Calculated properties

| formula | case | theory | mean bond length from Ce to the ligand's carboxyl O [Å] | mean bond length from Ce to water [Å] | number of hydrogen bonds donated to the outer waters | number of hydrogen bonds accepted from the outer waters |
|---|---|---|---|---|---|---|
| [Ce(C2O4)(H2O)7]+ in aqueous media | capped square antiprismatic, doublet, ligand bound by 2 carboxyl O; ligand, in any protonation state: oxalate | B3LYP-D4/C-PCM with 12 explicit outer waters | 2.518 | 2.652 | 14 | 10 |